Br3Cl4Nb3Po (space group P3m1) | r2SCAN+rVV10 | formation energy: -1.27 eV per atom
KO12Sr3Ta4 (space group Im-3) | r²SCAN | shear modulus: 103 GPa | Young's modulus: 261 GPa
As4Ga2SnZn (space group I-42m) | HSE06+D3 | volume: 23.2 Å³ per atom
AgAs2AuTe2 (space group P21) | Boltzmann equation in r2SCAN+rVV10 (remark: without scattering by electrons) | ratio of the best direction's lattice thermal conductivity to the worst's at 300 K by the Boltzmann equation in r2SCAN: 5.51 | lattice thermal conductivity in its worst direction at 300 K by the Boltzmann equation in r2SCAN: 0.34 W/(m K) | mean lattice thermal conductivity at 300 K by the Boltzmann equation in r2SCAN: 1.27 W/(m K)
2H delafossite silver cobalt oxide | r2SCAN+U | shear modulus: 60 GPa | Young's modulus: 162 GPa
NaGeN (space group P63mc) | r2SCAN with the gap of HSE06, with independent particles | film's extinction coefficient k at 193 nm: 1.74 | film's refractive index n at 193 nm: 2.45
ordered RbBr0.5Cl2.5 (space group R-3m) | r2SCAN+rVV10 | density: 3.12 g/cm³ | energy above competing phases: 17 meV/atom | cohesive energy: 2.49 eV/atom
POF3 (space group R3m) | HSE06+D3 | volume: 16.6 Å³ per atom
La2Te3 (space group Pnma) | r2SCAN+rVV10 | volume: 34.2 Å³ per atom
Li2Fe4B5 (space group Fmmm) | GGA-PBEsol | volume: 8.9 Å³ per atom
B4NbSc (112) surface (space group Immm) | r²SCAN | work function: 4.14 eV
Ba2FeNb3O12Rb2 (space group R3m) | r2SCAN+U | volume: 13.5 Å³ per atom
HLa2O2P (space group Cmcm) | Meep, on r2SCAN+D4 with the gap of HSE06 | wire-grid extinction ratio at 193 nm: 37.4 dB | wire-grid transmittance at 193 nm: 22 %
Br2Cl6K6Mg (space group Fm-3m) | r²SCAN | magnetic moment: 0.00 μB per atom
HfO7SrTi2 (space group I-4m2) | r²SCAN | density: 5.84 g/cm³ | energy above competing phases: 59 meV/atom | cohesive energy: 6.86 eV/atom
AgAl3Na2Se6 (space group C2/c) | r²SCAN | formation energy: -1.06 eV per atom
Ga2Ge2S7 (space group Cmc21) | r²SCAN | magnetic moment: 0.00 μB per atom
CsF5O2W (021) surface (space group C2) | r2SCAN+rVV10 | surface energy: 0.23 J/m²
MgNiO3 (space group R-3) | r2SCAN+U | volume: 9.3 Å³ per atom
IrLi2Si3 (space group P63/mmc) | r²SCAN | bulk modulus: 123 GPa
HfNb3C4 (space group P-3m1), (10-10) surface | GGA-PBEsol | work function: 3.51 eV
W4Re2C5 (space group R3m) | r2SCAN, from the Fermi surface | mean plasma frequency: 3.46 eV
BaO6Sr5 (space group C2/m) | r²SCAN | lattice thermal conductivity in its best direction at 300 K by the Boltzmann equation in r2SCAN: 5.00 W/(m K)
MgO6Os2 (space group C2/m) | r²SCAN | volume: 10.8 Å³ per atom